Calculated properties

When SrPuV2O8 in I-4m2 is calculated with r2SCAN meta-GGA, the atomic volume is 14.3 Å³ per atom.
When Na3Y2ScSe6 in C2/m is calculated with r2SCAN+rVV10 shifted to the HSE06 gap, the calculated absorption onset energy minus bandgap is 0.82 eV, the direct-transition absorption onset at α = 10 × 10⁴ cm⁻¹ is 3.44 eV, the optical absorption coefficient for vertical transitions at a wavelength of 589 nm is 0.00 per μm and the ideal solar cell efficiency for a 0.5 μm thick absorber with direct absorption only is 1.6 %.
When TiW3B4 in Pmm2 is calculated with r2SCAN meta-GGA, the elastic modulus c44 is 250 GPa, the elastic modulus c55 is 220 GPa and the elastic modulus c66 is 269 GPa.
We ran r2SCAN meta-GGA on Sc2Ru12P7 in P-6 and found that its absorption cross section per particle volume (C_abs/V) for a small sphere immersed in water, 400 to 700 nm is 11 μm²/μm³ and its absorption cross section per particle volume (C_abs/V) for a small sphere immersed in water, 700 to 1350 nm is 3.6 μm²/μm³.
We ran r2SCAN meta-GGA on Mn3Co4Ge in I4/mmm and found that its avg. Bader charge (Mn) is 0.52 e, its avg. Bader charge (Co) is -0.37 e and its avg. Bader charge (Ge) is -0.07 e.
When the 121Sb Mössbauer resonance in Zr4CSb2N in P-3m1 is calculated with r2SCAN meta-GGA, the Sb isomer shift relative to InSb is 0.64 mm/s, the e²qQ for Sb is 6.86 mm/s, the main component V_zz of the EFG tensor at Sb is -15.7 ×10²¹ V/m² and the EFG asymmetry parameter η at the Sb site is 0.00.
We ran r2SCAN meta-GGA on Ag2AsOF5 in Imm2 and found that its energy separation between the two highest valence bands is 0.15 eV.
We ran HSE06 hybrid DFT on C9H15N3O6S in P-1 and found that its calculated smallest direct gap is 3.24 eV and its calculated E_g (with SOC) is 3.23 eV.
When Ba4Ga2Te2S5 in P4/mbm is calculated with r2SCAN+rVV10 shifted to the HSE06 gap, the RI (long-wavelength limit) is 2.42, the electronic contribution to the dielectric constant is 5.85, the refractive index at 589 nm is 2.56, the long-wavelength birefringence is 0.085, the birefringence at 589 nm is 0.097 and the Abbe value is 13.
When BaMnAlF7 in C2/c is calculated with r2SCAN+U, the ratio of bulk modulus to shear modulus is 2.47, the compressional wave velocity is 5.03 km/s, the transverse sound velocity is 2.58 km/s, the Debye-averaged speed of sound is 2.89 km/s, the θ_D is 366 K and the amorphous limit of the lattice thermal conductivity is 1.0 W/(m·K).
We ran r2SCAN meta-GGA on Ba2Ca3Zn2 in Cmmm and found that its plasma frequency ω_p is 3.04 eV, its RMS Fermi velocity is 3.59 ×10⁵ m/s, its product of electrical resistivity ρ and carrier mean free path λ is 20.9 ×10⁻¹⁶ Ω m², its lowest free-carrier plasma energy is 2.76 eV, its highest plasma frequency ω_p in any direction is 3.21 eV and its product of resistivity and electron mean free path along the most favourable axis is 17.3 ×10⁻¹⁶ Ω m².
We ran r2SCAN meta-GGA on Y4C2Bi in Cmcm and found that its electron population outside the atomic regions per formula unit is 0.09.